Calculated properties

(010)-oriented Fe₄MnNi₂Pt surface in Cm, film 5.4 angstroms in thickness; LDA; density of states within about 0.2 eV of the Fermi level: 0.994 states/eV per atom; spin polarisation near the Fermi level: -40.92 %; largest spin moment on one atom: 4.111 μB